Simulation summary

When an O atom (bonded to 2 In, 1 Ga and 1 Zn at 1.94 to 2.20 Å) in amorphous oxide with a metal composition of In:Ga:Zn = 4:2:3 (pristine structure from quench run 4) is calculated with r2SCAN meta-GGA (remark: such values missed their lab check; a learned potential made the glass), the C_Q (e²qQ/h) of ¹⁷O is 1.51 MHz and the quadrupolar asymmetry parameter ηQ is 0.53.